Q: What does hybrid DFT (HSE06) give for Cl on O's site in amorphous Ga-Zn oxide (Ga:Zn = 1:1) (at an O site originally bonded to Ga at 1.84 Å, Ga at 1.86 Å, Zn at 1.94 Å) (remark: a learned potential made the glass; not checked against measurements; one site in one model; one of its charges may have a lower form; includes a lasting rearrangement of the glass)?
A: The trap depth E_c − E_t (-1/+1) is -0.26 eV.

Q: What does hybrid DFT (HSE06) give for an O vacancy with one H 2.4 Å away (charge 0; as H on metal; the missing O was bonded to 2 In and 2 Zn; the metals nearest to the vacant site are In at 1.8 Å, In at 2.0 Å, In at 2.5 Å, Zn at 2.5 Å and Zn at 2.8 Å) in amorphous In-Ga-Zn-O (In:Ga:Zn = 5:1:6) (remark: not checked against measurements; a learned potential made the glass; it may ionize in a larger cell)?
A: The ΔE vs. the mean of the q+1 and q−1 charge states (state q never stable if ΔE > 0) is 0.95 eV.

Task: estimate the LAK on r2SCAN geometries result for a Zn atom (neighbours O at 1.94, 1.97 and 2.05 Å; H at 1.62 Å; nearest metal Ga at 3.10 Å; 1.62 Å from the defect) at an O vacancy with one H 3.6 Å away (charge -1; as H on metal; the missing O was bonded to 4 Zn; the metals nearest to the vacant site are Zn at 1.6 Å, In at 1.6 Å, Zn at 1.9 Å, Zn at 3.3 Å and Zn at 3.5 Å) in amorphous In-Ga-Zn-O (In:Ga:Zn = 1:3:6) (remark: such values missed their lab check; a learned potential made the glass; metals trap two of the electrons, and in HSE06 such forms are almost never as stable as charge +1).
Answer: ⁶⁷Zn quadrupolar coupling constant C_Q 10.7 MHz and quadrupolar asymmetry parameter η_Q 0.12

Q: What does HSE06 at r2SCAN's lattice give for C on O's site next to Si on Al's site in α-Al2O3 [R-3c] (charge +2, C1 symmetry)?
A: The C–O bond length at the defect (80-site supercell, single k-point) is 1.527 Å and the Si–O separation averaged over 3 neighbours of the defect's silicon atom (80-site supercell, single-k-point sampling) is 1.779 Å.